Formula & Space group & Case & Functional & Remark & Energy of substitution [eV] \\
\hline
ordered Ta$_{0.5}$Nb$_{0.5}$WSe$_4$ & P3m1 & vanadium-for-W substitution (site 2 of 2), on 1 of 8 sublattice sites & MACE-MPA-0 (machine-learned potential) & doubtful: it includes the strain energy of another functional's geometry & -0.16 \\
Ti$_4$Ir$_7$Si$_6$ & Im$\bar{3}$m & $\mathrm{Sc_{Ti}}$ defect, on 1 of 8 sublattice sites & vdW-DF3-opt1 & doubtful: it includes the strain energy of another functional's geometry & -1.14 \\
L12 Pt3Ag & Pm-3m & Ir substituting for Pt, 1 in 24 & DFT-PBEsol & - & 0.72 \\
Ir3Ni & P4/mmm & Pd substituting for Ni, 1 in 8 & DFT-HSE06 & - & 0.51 \\
PuCl$_3$ & P6$_3$/m & $\mathrm{Ca_{Pu}}$ defect, on 1 of 6 sublattice sites & DFT-r2SCAN & doubtful: it includes the strain energy of another functional's geometry & -0.11 \\
MgCuIn4 & I4/mcm & Ag substituting for Mg, 1 in 4 & SevenNet-l3i5 (machine-learned potential) & - & 0.07 \\
δ′-NbN & - & $\mathrm{Se_{N}}$ defect, on 1 of 18 sublattice sites & optB88-vdW & doubtful: it includes the strain energy of another functional's geometry & 5.46 \\
CdSb$_2$ & P$\bar{3}$m1 & $\mathrm{Pb_{Sb}}$ defect, on 1 of 18 sublattice sites & DFT (LDA) & doubtful: it includes the strain energy of another functional's geometry & -0.01 \\
ScCd$_3$InO$_6$ & R3m & $\mathrm{Au_{Cd}}$ defect (site 2 of 3), on 1 of 12 sublattice sites & r2SCAN+rVV10 & - & 3.68 \\
brownmillerite-type Ca$_2$Al$_2$O$_5$ & - & $\mathrm{Ta_{Ca}}$ defect, on 1 of 8 sublattice sites & DFT-HSE06 & - & 6.18 \\
Y$_3$Rh$_9$Sn$_3$Si$_2$ & P$\bar{6}$2m & $\mathrm{Sc_{Y}}$ defect, on 1 of 6 sublattice sites & DFT-PBEsol & - & 0.19 \\
ordered In$_{0.75}$Al$_{0.25}$P$_{0.5}$As$_{0.5}$ & Cmm2 & $\mathrm{Sn_{As}}$ defect, on 1 of 8 sublattice sites & DFT-r2SCAN & - & 2.11 \\